Computed values

## lithium iodide (Li₂I₃) in C2/m
HSE results
calculated VBM–CBM gap: 2.5 eV

## zirconium lead telluride (Zr₆PbTe) in Pm3̄
r2SCAN+rVV10 results
calculated VBM–CBM gap: 0.0 eV

## OsAs₂P₂ in P2₁/c
HSE results
calculated VBM–CBM gap: 0.8 eV

## calcium vanadium oxide (CaV₂O₆) in Pmn2₁
GW (G0W0 from r2SCAN) results
calculated VBM–CBM gap: 2.5 eV

## titanium niobium vanadium oxide (TiNbVO₆) in Pc
TASK results
calculated VBM–CBM gap: 0.3 eV

## lithium thallium fluoride (Li₃TlF₆) in Pna2₁
HSE results
calculated VBM–CBM gap: 5.3 eV

## magnesium indium aluminum sulfide (MgInAlS₄) in Imma
evGW0 results
calculated VBM–CBM gap: 2.6 eV

## NbSb₃O₇ in P1̄
HSE results
calculated VBM–CBM gap: 3.1 eV